Calculated properties

When those unreacted O-H bonds that were held in place (4 per cell) around the step O-HfCl3* + H2O2 → O-HfCl2(OOH)* + HCl (earlier: HfCl4 binds at O-H and loses Cl as HCl) on α-cristobalite SiO<sub>2</sub>(101) with a single-silanol density of 4.9 nm⁻² (1.6 nm² per periodic cell) is calculated with finite-field PBEsol (remark: not checked against measurements; the product may have lower forms; each bond is taken as a local mode), the total IR absorption intensity of these bonds' stretches in the step's product state (E-field along the surface normal) is 164 km/mol.

We ran finite-field PBEsol on those unreacted Si-H bonds that were held in place (8 per cell) around the step SiH2Cl2(g) → SiHCl2* + H* (at two bonded surface atoms (bare Si and bare Si)) on H/Si(110) (H-capped everywhere but the reacting site) (1.3 nm² per periodic cell) (remark: not checked against measurements; the product may have lower forms; each bond is taken as a local mode) and found that its total IR absorption intensity of these bonds' stretches in the step's product state (E-field along the surface normal) is 42 km/mol.